Computed values

Within transition-state theory on rev-vdW-DF2//r2SCAN+rVV10, the reaction O-H* + HfCl4 → O-HfCl3* + HCl at a full inhibitor layer of pinacolborane (bound by HBpin + H* → BC6H12O2* + H2; 3.3 per nm²) on a-HfO₂ with a surface OH coverage of 6.7 per nm² (1.19 nm² surface unit cell, gas-phase pressure of 10 Pa) (remark: not checked against measurements; from a constrained structure, not a true saddle; includes a rearrangement of the surface; one patch of a glass that a learned potential made; other bonds change too; the separated products may be too high; the true top may be higher; with estimated vibrations) is found to have a log10 of the net rate per site in s⁻¹, ignoring competing reactions (150 °C) of -22.4, a log10 of the net rate per site in s⁻¹, ignoring competing reactions (250 °C) of -18.4 and a log10 of the net rate per site in s⁻¹, ignoring competing reactions (350 °C) of -15.6.